{"compound": "RuRh₃", "space_group": "P4/mmm, #123", "system": "(110) facet, 5.7 Å thick", "method": "r2SCAN", "mean distance to the nearest neighbour [Å]": 2.614, "distance between the film's outermost nuclei [Å]": 3.678, "shortest distance between two atoms [Å]": 2.588}
{"compound": "IrCoNi₄Al₆", "space_group": "I4mm, #107", "system": "neutral antisite nickel on the aluminum sublattice (Ni_Al) (next to 6 Al, 2 Co, 2 Ir and 4 Ni), 24 atoms per supercell, pure elements as reference", "method": "vdW-DF-cx", "remark": "doubtful: it includes the strain energy of another functional's geometry", "defect formation energy [eV]": 1.3}
{"compound": "CoNi₂Zn", "space_group": "R-3m, #166", "system": "(10-10) facet, 5.8 Å thick", "method": "r2SCAN+rVV10", "remark": "doubtful: it includes the strain energy of another functional's geometry", "surface energy [J/m2]": 2.3}
{"compound": "Rh₂In₅", "space_group": "C2/m, #12", "system": "(001) facet, 14.3 Å thick", "method": "BEEF-vdW", "remark": "doubtful: it includes the strain energy of another functional's geometry", "surface energy [J/m2]": 0.8}